r²SCAN+rVV10 run on a-Si3N4 with an areal density of 4.3 per nm² for NH2 and 4.3 per nm² for NH, reaction Ru(dmbd)(CO)3 → Ru(dmbd)(CO)2* + CO (Ru(dmbd)(CO)3 = tricarbonyl(2,3-dimethylbutadiene)ruthenium), in-plane cell area 1.16 nm² (remark: its edge-sharing tetrahedra may be unusually reactive; one patch of a glass that a learned potential made; the slab has a lower form) finished: length of the Ru-N bond created by the reaction, measured in the product = 2.24 angstrom